First-principles data

At the r2SCAN+rVV10 level, the reaction BH3(g) + H* → BH2* + H2(g) (exchange with a surface group; the two bonds swap partners) at a surface Si atom on H-covered Si(001)-2×1, strained by −3.0% in its plane (periodic surface cell, 2.22 nm²) (remark: other bonds change too) shows a bond distance of the new B-Si bond in the product state of 1.92 Å.